Computed values

Calculations on WSnS2Se2 [R3m] with DFT (r2SCAN) (remark: doubtful: it includes the strain energy of another functional's geometry) yield a formation energy from the elements of -0.34 eV atom⁻¹. With DFT (r2SCAN), we obtain for Cs₂PtCl₂Br₂ [Pmm2, orthorhombic] a unit-cell edge length a of 4.841 Å, a length of lattice vector b of 7.593 Å, a c-axis lattice parameter of 7.585 Å, a D_calc of 4.119 g/cm³, a mean NN distance of 2.714 Å and a minimum first-shell distance around Cs of 3.547 Å. Calculations on Mg₃RhCu₂ [P4/mmm, tetragonal] with DFT (PBEsol) (remark: without LO-TO splitting) yield a highest-frequency Γ mode without LO–TO splitting of 320 1/cm. Calculations on MnNiPdSe6 [P312] with HISS (remark: not the ground state) yield a computed energy band gap of 0.00 eV. With r2SCAN+SOC, we obtain for WMoN [Imma] a formation energy from the elements of -0.22 eV atom⁻¹. With DFT (r2SCAN), we obtain for Ru3Pt2Ni [P4/mmm] (+0.75% biaxial strain in the (100) plane) a volume of 13.7 Å³/atom. With DFT (r2SCAN), we obtain for Al₃Sn [Pm3̄m, cubic] a D_calc of 4.396 g/cm³, a mean NN distance of 2.987 Å, a unit-cell edge length a of 4.225 Å and an average distance from the Sn site to its 12 nearest neighbors of 2.987 Å. With HISS, we obtain for Ti₃Ir₂AuGa₂Al [Amm2, orthorhombic] an electronic DOS in a window of about ±0.2 eV centered on the Fermi energy of 0.230 states/eV per atom. With Stillinger-Weber (force field), we obtain for Zn₃STe₂ [P6₃mc, hexagonal] (remark: without LO-TO splitting) a highest-frequency Γ mode without LO–TO splitting of 409 1/cm. With PET-OMAD-S (machine-learned potential), we obtain for KNa₂Cu₃P₂ [R3̄m, rhombohedral] a bulk modulus of 37 GPa. With PBEsol0, we obtain for Sc₃GaN₄ [Pmmm, orthorhombic] (biaxially strained by +0.8% in the (010) plane) a computed energy band gap of 2.16 eV. Calculations on LiBGeO₄ [I4̄, tetragonal] with DFT (r2SCAN) yield a formation energy from the elements of -2.30 eV atom⁻¹. With MACE-MPA-0 (machine-learned potential), we obtain for KHTe [P2₁/m, monoclinic] a volume of 31.4 Å³/atom. With PBEsol+DMFT, we obtain for V₃N [P6₃22, hexagonal] (in the unit cell of Co₃N) a largest persistent d-electron local moment in the paramagnet of 0.168 μ_B, a largest instantaneous d-shell magnetic moment of 1.791 μ_B and a mass enhancement m*/m of 1.237. Calculations on SrBi₂S₆ [P3̄1m, trigonal] (uniaxially strained by -1% along [11̄00]) with DFT (r2SCAN) yield a minimum optical phonon frequency ω_min at the Γ point (imaginary modes negative) of 30.60 1/cm. With EAM (force field), we obtain for Ti₃Mo [Immm, orthorhombic] a Voigt–Reuss–Hill shear modulus of 52.66 GPa, an E_VRH of 139.6 GPa, a Poisson's ratio (Voigt–Reuss–Hill average) of 0.325, a longitudinal sound velocity v_l (polycrystalline) of 5.914 km s⁻¹, a transverse sound velocity v_t of the polycrystalline aggregate of 3.011 km s⁻¹ and a Debye temperature from elastic constants of 389.8 K. Experiment gives Ti0.75Mo0.25 (alloy, bcc (β), Im-3m) a Debye temperature of 320 K (calorimetric, low-temperature specific heat).